MACE-MPA-0 (machine-learned potential) gives neutral antisite Sc on the In sublattice (Sc_In) (9-fold site) in Sc3Pd2In4 in P-6 (27-atom supercell, elemental reference states) a formation energy E_f of 0.83 eV.

DFT-PBEsol gives a neutral Pt monovacancy (V_Pt) (site 2 of 2) in Fe2Pt3 in Fdd2 (30-site supercell, μ_Pt at the Pt-rich limit) a formation energy E_f of 1.80 eV.

DFT (r2SCAN) gives a neutral B monovacancy (V_B) (site 3 of 3) in Ta3W3B4 in C2 (30-atom supercell, elemental reference states) a formation energy E_f of 2.30 eV.

hybrid DFT (HSE06) gives neutral antisite Hf on the Ta sublattice (Hf_Ta) in HfTa2Nb3N6 in P-6m2 (48-atom supercell, elemental reference states) (remark: doubtful: it includes the strain energy of another functional's geometry) a formation energy E_f of -0.90 eV.

r2SCAN+rVV10 gives a neutral Al vacancy (site 2 of 4) in InAl4P2As3 in Cm (30-atom cell, from the pure elements) (remark: doubtful: it includes the strain energy of another functional's geometry) a formation energy E_f of 4.98 eV.

DFT-PBEsol gives neutral antisite Ca on the Zr sublattice (Ca_Zr) in CaZrF6 in Cmme (32-atom supercell, elemental reference states) (remark: doubtful: the cell's symmetry or starting geometry may have kept it from a lower structure) a formation energy E_f of 8.81 eV.

DFT-PBEsol predicts that a neutral Sn monovacancy (V_Sn) (next to 3 Ge and 1 Sn) in SnSiGe2 in Pm (32-atom supercell, elemental reference states) has a formation energy E_f of 1.96 eV.

DFT-PBEsol gives neutral antisite Cd on the Hg sublattice (Cd_Hg) (site 2 of 3) in Cd2Hg3STe4 in Cm (30-atom supercell, elemental reference states) (remark: doubtful: it includes the strain energy of another functional's geometry) a formation energy E_f of -0.44 eV.